Simulation summary

[r2SCAN] NbFeTe₃ in P2₁/m: bulk elastic modulus = 20 GPa
[r2SCAN] V₂Mg₂CuO₈ in P2₁/c: bulk elastic modulus = 113 GPa
[r²SCAN+rVV10] UCa₃O₆ in R3̄: bulk elastic modulus = 106 GPa
[r2SCAN] MgMnGe in P4/nmm: bulk elastic modulus = 67 GPa
[r²SCAN+U] SnNiF₄ in P1̄: bulk elastic modulus = 38 GPa
[r²SCAN+rVV10] Mg₂SbN in P6₃/mmc: bulk elastic modulus = 82 GPa
[r2SCAN] In3VO6 in Ia-3: bulk elastic modulus = 177 GPa
[r2SCAN] NiCr2S4 in C2/m: bulk elastic modulus = 81 GPa